Computed values

When the reaction Si-C + NH3 → Si-NH2 + H-C of one molecule with one Si-C bond in hydrogenated amorphous silicon carbide (SiC:H) with 42% H (modelled as Si40C44H60) (at one 1.91 Å bond picked for a low transition state and for a low product, with the attacked Si bonded to 1 H and 3 C, and the leaving C to 1 H and 3 Si at angles of 101°, 103° and 131° to the bond, at the transition state) is calculated with r2SCAN+rVV10 (remark: the glass is a bond-switching model), the Bader charge of the attacked Si is 2.68 e, the Bader charge of the leaving C is -1.83 e, the Bader charge of the molecule's N is -1.43 e and the Bader charge of the transferred H is 0.51 e.
We ran PBEsol on fluorite-type NiSi2 (remark: not checked against measurements) and found that its ballistic conductance per area (across the (001) plane) is 0.544 ×10¹⁵ S/m², its ballistic conductance per area (across the (110) plane) is 0.575 ×10¹⁵ S/m², its ballistic conductance per area (across the (111) plane) is 0.613 ×10¹⁵ S/m² and its ballistic conductance per area (mean over all planes) is 0.582 ×10¹⁵ S/m².
When the decomposition of surface-bound CH2CH2I to surface-bound C2H4 and iodine adatom on Ni(111) is calculated with rev-vdW-DF2 (remark: not checked against measurements), the reaction energy (each species adsorbed separately) is -2.23 eV.
When C replacing N in β-Si3N4 (2c (on the threefold axis) N site, charge -1, no free-carrier scattering, 1e20 defects/cm³, averaged over directions) is calculated with PBEsol (partly with r2SCAN force constants) + T-matrix and Boltzmann transport (remark: the same calculation in r2SCAN missed its lab check on dopants that give free carriers; the defect's scattering is probably a little low; the change in the bonds probably reaches beyond the atoms calculated; this method makes the pure crystal's conductivity far too high), the added thermal resistivity at 300 K is 0.90 m K/kW.
We ran LDA on r2SCAN+rVV10 geometries on a freestanding (111)-oriented ZrO2 thin film 3 cation layers thick, cut from the ferroelectric orthorhombic Pca2_1 phase (polar axis c, 1×2 cell, with 1 × (O²⁻ added on the positive face and O²⁻ taken off on the negative face) per 92 Å² cell) (remark: not checked against measurements) and found that its surface energy (mean of both faces) is 1.45 J/m², its energy relative to the bulk monoclinic (P21/c) phase is 730.9 meV per cation, its energy of the crystal that it was cut from relative to the bulk monoclinic (P21/c) phase is 40.1 meV per cation, its energy change from the bare film (per pair of charges put on the faces, negative if favorable) is -0.112 eV and its vacuum level at the polarization's positive face minus that at its negative face is 0.11 eV.
We ran PBEsol on Nb lattice-matched in-plane to an Re(0001) substrate (remark: the same calculation in r2SCAN+rVV10 missed its lab check on wetting) and found that its energy per atom to add monolayer 1 from the unstrained bulk metal (negative if it wets) is 0.05 eV, its change in surface energy from the first monolayer, against the bulk metal is 0.12 J/m² and its energy per atom to bury the first monolayer under the substrate's top layer is 0.42 eV.
We ran rev-vdW-DF2 on the decomposition of TiCl4* into TiCl3* and Cl* over Si/Ti-terminated TiSi2(131) in the C54 phase (lattice constants ordered a < b < c) (remark: this method missed its lab check; the saddle has no imaginary mode on a rigid slab; it probably has a faster way to split) and found that its activation barrier from the adsorbed reactant is 0.14 eV and its energy of the transition state relative to the gas-phase reactant is -3.15 eV.
We ran rev-vdW-DF2 on the reaction Ni(tmeda)* → Ni* + tmeda* on Al/Ni-terminated NiAl(110) (tmeda: tetramethylethylenediamine) (remark: this method puts whole depositions too far uphill) and found that its reaction energy (each species adsorbed separately) is 0.54 eV.
We ran r2SCAN + Landauer transport on substitutional Al on Ru sites at the Σ27 (1 -4 1)/(-11 -4 5) asymmetric grain boundary (35.4°) of CsCl-type RuAl (lowest arrangement found, 1.77 antisite atoms per nm²) (remark: this method missed its lab check on pure metals' clean boundaries) and found that its specific resistance is 1.59 fΩ m², its mean electron reflection probability (incident from the (1 -4 1) grain) is 67.4 %, its mean electron reflection probability (incident from the (-11 -4 5) grain) is 68.6 % and its Landauer conductance per area is 0.4266 ×10¹⁵ S/m².
When the reaction SiHI2* → SiI2* + H* on Si-terminated TiSi(210) (axes b < c < a) is calculated with rev-vdW-DF2 (remark: this method missed its lab check; a bond is so stretched that an adsorbate may be little more than its pieces; the barrier may be far too high, as the path may not begin at the reactant's lowest pose), the activation barrier from the adsorbed reactant is 0.58 eV.
When a hydroxyl's H at interstitial H (charge -1; with two electrons trapped on metals) in In-Zn-O in the amorphous phase (In:Zn at. ratio 1:1) is calculated with HSE06 on r2SCAN geometries (remark: such values missed their lab check, which had only other elements; a learned potential made the glass; most sites may ionize in a larger cell; some sites aren't minima in HSE06; most sites include a lasting rearrangement of the glass; most sites are probably less stable than at charge +1), the size of the quadrupole coupling C_Q of ²H (mean over 16 sites) is 0.228 MHz, the size of the quadrupole coupling C_Q of ²H (lowest of 16 sites) is 0.130 MHz, the size of the quadrupole coupling C_Q of ²H (highest of 16 sites) is 0.294 MHz, the scatter (1σ) of the size of the quadrupole coupling C_Q of ²H (over 16 sites) is 0.059 MHz, the size of the quadrupole coupling C_Q of ²H (mean over the 6 sites where its O is bonded to 2 In and 1 Zn) is 0.220 MHz and the size of the quadrupole coupling C_Q of ²H (mean over the 5 sites where its O is bonded to 3 In) is 0.255 MHz.
We ran PBE0-D3(BJ) on the gas-phase reaction Ga(CF3)3 → Ga(CF3)2 + CF3 (remark: not checked against measurements) and found that its bond dissociation enthalpy at 298 K is 269.4 kJ/mol and its reaction entropy at 298 K and 1 bar is 190 J/(mol K).
We ran PBEsol (partly with r2SCAN force constants) + T-matrix and Boltzmann transport on P replacing Al in AlAs (charge +2, no free-carrier scattering, 1e20 defects/cm³) (remark: the same calculation in r2SCAN missed its lab check on dopants that give free carriers; the defect's scattering is probably a little low) and found that its mean phonon-defect scattering rate (0.5 THz) is 0.0040 ns⁻¹, its mean phonon-defect scattering rate (1 THz) is 0.12 ns⁻¹, its mean phonon-defect scattering rate (1.5 THz) is 1.0 ns⁻¹, its mean phonon-defect scattering rate (2 THz) is 14 ns⁻¹, its mean phonon-defect scattering rate (3 THz) is 56 ns⁻¹ and its mean phonon-defect scattering rate (4 THz) is 51 ns⁻¹.
We ran scalar-relativistic MP2 on the Cu–Re pair (neutral atoms, isolated) (lowest electronic state found, spin-unrestricted) (remark: unlike r2SCAN's) and found that its net number of unpaired spins (1.3 Å apart) is 2, its net number of unpaired spins (1.4 Å apart) is 2 and its net number of unpaired spins (1.6 Å apart) is 6.
When the Sc–Mn pair (neutral atoms, isolated) (lowest electronic state found, relative to the separate atoms) is calculated with scalar-relativistic r2SCAN (remark: not checked against measurements), the interaction energy (0.2 Å apart) is 9886.3 eV, the interaction energy (0.25 Å apart) is 6143.2 eV, the interaction energy (0.3 Å apart) is 3956.6 eV, the interaction energy (0.35 Å apart) is 2645.7 eV, the interaction energy (0.4 Å apart) is 1843.4 eV and the interaction energy (0.45 Å apart) is 1335.9 eV.
We ran r2SCAN with HSE06 band edges on interstitial Fe in Ge (with the pure elements as reservoirs) (remark: an unsure finite-size correction; a lower state may be missing; not checked against measurements) and found that its formation energy with Fermi level in mid gap is 2.53 eV and its most stable charge with Fermi level in mid gap is 1 e.
When Zn(C2H5)(hfac)(ads) on Ru(0001) (hfac: hexafluoroacetylacetonate) is calculated with r2SCAN+rVV10//rev-vdW-DF2 (remark: the same calculation in rev-vdW-DF2 missed its lab check on binding energies), the harmonic free energy of adsorption at 10 Pa (200 °C) is -2.17 eV, the harmonic free energy of adsorption at 10 Pa (300 °C) is -1.85 eV and the harmonic free energy of adsorption at 10 Pa (400 °C) is -1.53 eV.
When SrTiO3 (perovskite, 4 f.u. cell, 1 Cd in place of Sr) (stress-free, space group P1) is calculated with PBEsol (remark: not checked against measurements), the lowest zone-center optical phonon (20-atom cell, no LO-TO splitting) is 27 cm-1 and the highest zone-center optical phonon (20-atom cell, no LO-TO splitting) is 798 cm-1.
When the dissociative attachment process e + SiF3(NCO) → F⁻ + SiF2(NCO) in the gas phase is calculated with CCSD(T)//ωB97X-D3(BJ) (remark: not checked against measurements), the thermochemical threshold energy at 0 K is 3.73 eV.
We ran PBEsol on w-GaN:Gd with Gd at 16.7% of cation sites ((0001) film at +2% biaxial strain, one quasi-random Ga40Gd8N48 cell, uniform polarization reversal through the layered hexagonal structure) (remark: the same calculation in r2SCAN+rVV10 missed its lab check; real films switch at far lower fields) and found that its intrinsic coercive field from the path's steepest slope (forward) is 29.7 MV/cm and its intrinsic coercive field from the path's steepest slope (backward) is 29.9 MV/cm.
When the aqueous oxidation of the Ge-H bond of GeH(SiH3)F-H (a cluster model of SiGe) by HO2⁻ (3 further explicit waters, etchant at 1 mol/L, multistep oxidation) is calculated with ωB97M-V/SMD//B3LYP-D4 (remark: this method missed its lab check; probably too high, as this functional overestimates saddles with a long O-O bond), the Gibbs energy of the second transition state relative to the separated reactants (H-O forms, Ge-H breaks, O-O breaks and H transfer, 25 °C) is 103.4 kJ/mol.
When dissociative electron ionisation of an isolated NiCl2(OH2) molecule into NiCl2⁺, neutral H2O and 2 outgoing electrons is calculated with ωB97M-V//ωB97X-D3(BJ) (remark: not checked against measurements; a ground state's spin is unsure; spin-contaminated), the thermochemical threshold energy at 0 K is 12.15 eV.
We ran PBEsol at r2SCAN's lattice on N on O's site next to O on N's site in Si2N2O (Cmc21) (charge 0, C1 symmetry, local vibrational mode: the highest of 2, an asymmetric Si-N-Si stretch) (remark: its lab check passed, but had no case like this) and found that its harmonic wavenumber is 1321 cm-1.
We ran r2SCAN on a Zn atom (bonded to 5 O; 3.92 Å from the defect) at an O vacancy holding one H (charge +1; as H on metal; the missing O was bonded to 2 In and 2 Zn; nearest metals In at 1.9 Å, Zn at 2.5 Å, In at 2.6 Å, Zn at 3.0 Å and Zn at 3.4 Å) in amorphous InGaZnO_x (In/Ga/Zn molar ratio 1/1/2) (remark: such values missed their lab check; a learned potential made the glass) and found that its quadrupole coupling C_Q of ⁶⁷Zn is -15.8 MHz and its field-gradient asymmetry η is 0.80.
When gaseous TiH2⁺ (rearranged, cation of: titanium dihydride) is calculated with ωB97M-V//ωB97X-D3(BJ), the ground-state spin multiplicity is 4.
When the gas-phase dissociative ionization e⁻ + TaF2(OH) → TaF2⁺ + OH + 2 e⁻ is calculated with ωB97M-V//ωB97X-D3(BJ) (remark: not checked against measurements), the thermochemical threshold energy at 0 K is 13.68 eV.
When the reaction NH3(g) → NH2* + H* (dissociative adsorption) at the two atoms of one dimer (bare Ge and bare Ge) on otherwise H-covered Si(001)-2×1 (2.36 nm² cell) is calculated with transition-state theory on ωB97M-V//r2SCAN+rVV10 (remark: r2SCAN+rVV10 missed its lab check on barriers), the log10 of the rate constant of crossing the barrier in s⁻¹ (from the adsorbed state, 800 °C) is 6.2 and the log10 of the rate constant of crossing the barrier in s⁻¹ (from the adsorbed state, 1000 °C) is 7.2.
When an O atom (of a hydroxyl; neighbours Ga at 1.92 Å (which has 5 O), In at 2.14 Å (6 O), In at 2.25 Å (6 O); H at 1.021 Å; 1.02 Å from the defect) at interstitial H (charge +1; as a hydroxyl; nearest metals Ga at 2.4 Å, In at 2.5 Å, Ga at 2.5 Å, In at 2.5 Å and In at 2.6 Å) in In-Ga-O in the amorphous phase (In:Ga at. ratio 3:1) (1 eV broadening, energy scale calibrated to ZnO's measured peak) is calculated with LAK with a full core hole on r2SCAN geometries (remark: such values missed their lab check; a learned potential made the glass; the structure isn't a minimum in HSE06), the onset of the O K-edge absorption (where the cross-section reaches 0.25 Mb) is 533.63 eV, the centroid of the O K-edge absorption (over 528 to 548 eV) is 540.31 eV, the peak energy of the O K-edge absorption (1st of 4 peaks) is 534.8 eV, the peak energy of the O K-edge absorption (2nd of 4 peaks) is 539.8 eV, the peak energy of the O K-edge absorption (3rd of 4 peaks) is 545.3 eV and the peak energy of the O K-edge absorption (4th of 4 peaks) is 547.0 eV.
We ran ωB97M-V//PBE0-D3(BJ) on gaseous Rh(EtCp)(CO)2 and found that its ground-state spin multiplicity is 1.
We ran rev-vdW-DF2 on CH3C(O)CHCHCHCH* + O* → CH3C(O)CHCCHCH* + OH* on Ir(111) (remark: not checked against measurements) and found that its reaction energy (each species adsorbed separately) is -0.03 eV.
When a Ga atom (bonded to 4 O; 3.49 Å from the defect) at interstitial H (charge -1; as H on metal; nearest metals Zn at 1.7 Å, In at 1.9 Å, Zn at 3.0 Å, Ga at 3.3 Å and Ga at 3.5 Å) in low-density non-crystalline InGaZnO4 (mass density 5.53 g/cm³) is calculated with r2SCAN (remark: such values missed their lab check; a learned potential made the glass; usually not the lowest form at this charge), the quadrupole coupling C_Q of ⁷¹Ga is 24.0 MHz and the field-gradient asymmetry η is 0.66.
We ran r2SCAN+rVV10//rev-vdW-DF2 on Mo(CH3)F5* + H* → MoF5* + CH4* on Mo(321) (remark: this method puts whole depositions too far uphill) and found that its reaction energy (each species adsorbed separately) is -0.65 eV.